Calculations on a (110)-oriented surface of ZnIr2Hf (Fm-3m, #225) (6.6 Å thick film) with PBEsol yield an E_surf of 2.3 J/m2.